Simulation summary

## AuCu3-type GdSn3
DFT (LDA) results
remark: not the ground state
average DOS within approximately ±0.2 eV of the Fermi level: 0.795 states/eV per atom
average electron speed at the Fermi level: 4.831 10⁵ m/s
largest atomic spin magnetic moment: 6.748 Bohr magnetons

## intermetallic Ca5Al4Sn (P4/mmm, #123)
MACE-MPA-0 (machine-learned potential) results
lowest zone-center optical phonon frequency (negative if imaginary): 60.82 cm-1

## CrNbCN (P4/mmm, #123)
SevenNet-l3i5 (machine-learned potential) results
heat of formation: -0.35 eV per atom

## Mg5BeNiS8 (magnesium beryllium nickel sulfide) (Immm, #71)
DFT (r2SCAN) results
theoretical bandgap: 0.48 eV

## Pd2NiSi4 (palladium nickel silicide) (C2/m, #12)
DFT-PBEsol results
remark: doubtful: it relaxed to a cell whose proportions differ from the given one's by over 8%
B0: 158 GPa

## zirconium triselenide (P2_1/m, #11), +1% biaxial strain in the (001) plane
r2SCAN+D3(BJ) results
threshold energy for strong absorption (10 per micrometer): 1.778 eV
spectral reflectance at 589 nm: 31.37 %
real part of the complex refractive index at 589 nm: 3.430
extinction coefficient k at 589 nm: 0.606
real part of the complex refractive index at 193 nm: 1.589
extinction coefficient k at 193 nm: 2.182

## KNbO3 (P4mm), +2% biaxial strain in the (110) plane
DFT-PBEsol results
remark: doubtful
effective mass of electrons: 0.40 mₑ

## Be2CuGaTe4 (beryllium copper gallium telluride) (I-42m, #121)
TASK results
effective mass of electrons: 0.35 mₑ

## intermetallic RuPtAl2 (Fmm2, #42)
DFT-PBEsol results
average DOS within approximately ±0.4 eV of the Fermi level: 0.245 states/eV per atom
energy measured from that of the P4/mmm ordering with an unlike-pair fraction of 67%: 28.64 meV per atom

## CoRh3Sb4S4 (R3, #146)
DFT-PBEsol results
theoretical bandgap: 0.66 eV

## ordered Al0.5Ga0.5N (P3m1, #156), P3m1 order with 12% unlike pairs
WC results
remark: doubtful: it includes the strain energy of another functional's geometry
energy measured from that of the P3m1 ordering with an unlike-pair fraction of 25%: -0.302 meV per atom

## intermetallic Ir6LiAl5 (Cmmm, #65), +1.5% uniaxial strain along [001]
DFT (LDA) results
average DOS within approximately ±0.4 eV of the Fermi level: 0.208 states/eV per atom

## PbCd2SnS4 (lead cadmium tin sulfide) (Pmmm, #47)
mBEEF results
mean atomic volume: 23.1 Å³ per atom

## alpha-oxygen (O), +1% uniaxial strain along [010]
rVV10 results
mean atomic volume: 17.4 Å³ per atom

## CsNa2Au3Sb2 (R-3m)
WC results
heat of formation: -0.40 eV per atom

## intermetallic Ta3Pt3Cu4 (P3m1, #156)
MACE-MPA-0 (machine-learned potential) results
mean atomic volume: 15.1 Å³ per atom

## NdRh6Ge4 (neodymium rhodium germanide) (P-6m2, #187), at 4 GPa
DFT-PBEsol results
average DOS within approximately ±0.4 eV of the Fermi level: 0.408 states/eV per atom

## La2Ir4GeSi3 (P-4m2)
hybrid DFT (HSE06) results
remark: doubtful: it includes the strain energy of another functional's geometry
heat of formation: -1.13 eV per atom

## intermetallic MoCo5 (Cmmm, #65), +3% biaxial strain in the (100) plane, other dimensions held
DFT (r2SCAN) results
average DOS within approximately ±0.2 eV of the Fermi level: 0.907 states/eV per atom
spin polarization ratio near the Fermi energy: -4.61 %
largest atomic spin magnetic moment: 1.782 Bohr magnetons
average in-plane stress (tensile positive): 8.774 GPa

## ZrTeSe (P1, #1), P1 order with 58% unlike pairs
hybrid DFT (HSE06) results
average DOS within approximately ±0.4 eV of the Fermi level: 0.187 states/eV per atom

## Sr2NiO3Br (P4/nmm, #129), on the lattice of Sr2NiO3Cl
DFT-PBEsol results
net magnetic moment μ: 0.13 μ_B/atom

## intermetallic PtAg3 (P6_3/mmc, #194), started as P63/mmc
EAM (force field) results
total-energy difference E − E_I4/mmm: 232.3 meV per atom

## Ba2CuO3 (barium copper oxide) (Immm, #71), +1.2% biaxial strain in the (001) plane
DFT (r2SCAN) results
unit cell dimension a: 3.843 Å
b: 4.165 Å
c-axis lattice parameter: 12.95 Å
mass density: 6.186 g/cm^3
average nearest-neighbor distance ⟨dNN⟩: 2.197 Å
minimum distance from O to its nearest neighbors: 1.913 Å

## Y2BiN2 (yttrium bismuth nitride) (I4/mmm, #139)
DFT (r2SCAN) results
mean atomic volume: 22.5 Å³ per atom

## ordered Hf0.5Zr0.5V2 (Cm, #8), on the lattice of ZrTaV4
DFT (r2SCAN) results
theoretical bandgap: 0.00 eV

## Mo5Cu2 (C2/m)
hybrid DFT (HSE06) results
average DOS within approximately ±0.2 eV of the Fermi level: 0.465 states/eV per atom

## Ag3AuS2 (silver gold sulfide) (R32, #155)
DFT-PBEsol results
hole eff. mass (directional harmonic avg.): 0.822 mₑ
shear modulus (VRH average): 5.84 GPa
Young's modulus (Voigt–Reuss–Hill average): 16.93 GPa
stiffness matrix element C11: 81.60 GPa
stiffness matrix element C12: 64.12 GPa

## CoNiInSb (cobalt nickel indium antimonide) (Pmn2_1, #31)
TM results
average DOS within approximately ±0.2 eV of the Fermi level: 0.637 states/eV per atom

## Cu4HF3 (Pm-3m, #221)
DFT (r2SCAN) results
remark: doubtful
hole eff. mass (directional harmonic avg.): 0.760 mₑ

## YFeIn5 (P4/mmm)
hybrid DFT (HSE06) results
heat of formation: -0.25 eV per atom

## KAlTe2 (I4/mcm)
r2SCAN+D3(BJ) results
theoretical lowest direct band-gap energy E_dir: 2.213 eV

## cadmium zirconate (Pnma, #62), on the lattice of CaZrO3
DFT-PBEsol results
B0: 165 GPa